CsCu2Br3 (space group Cmcm) by r²SCAN+rVV10 shifted to the HSE06 gap => index of refraction along a at a wavelength of 589 nm 1.95, refractive index n along [010] at λ = 589 nm 1.96, n (E ∥ c, λ = 589 nm) 1.96
Bi6ZnO7(PO4)2 (space group C2) by r²SCAN => valence-band separation E_v1 − E_v2 0.00 eV
La2ZnGa (space group P4/mmm, No. 123) by r²SCAN => nearest-neighbour bond length d(La–Ga) 3.26 Å, nearest-neighbour bond length d(La–Zn) 3.26 Å
Rb3Mn2I2Cl5 (space group I4/mmm) by r²SCAN+U+rVV10 => density of states effective mass for electrons 3.2 m₀, conduction band effective density of states N_c at 300 K 1.5e+20 cm^-3, gap to the next-higher conduction band in the same spin channel 0.00 eV, effective mass of holes 3.4 m₀, hole density-of-states effective mass 4.9 m₀, valence band effective density of states N_v at 300 K 2.7e+20 cm^-3
Ca2AuZn4Ge3 (space group P-4m2) by r²SCAN => imaginary dielectric function ε_2 (interband only) at 0.5 eV 27, imaginary dielectric function ε_2 (interband only) at 0.75 eV 17, imaginary dielectric function ε_2 (interband only) at 1 eV 22, imaginary dielectric function ε_2 (interband only) at 1.25 eV 14, imaginary dielectric function ε_2 (interband only) at 1.5 eV 17, imaginary dielectric function ε_2 (interband only) at 2 eV 16
Ta4BTe5 (space group C2/m, No. 12) by r²SCAN => ΔE_f -0.47 eV/atom
Sc2FePd (space group P4/mmm, No. 123) by r²SCAN => ΔE_f -0.44 eV/atom
Ra3CoO5 (space group I4/mcm, No. 140) by HSE06 => maximum absolute site-projected moment within Co spheres 3.05 Bohr magnetons, maximum absolute site-projected moment within O spheres 0.38 Bohr magnetons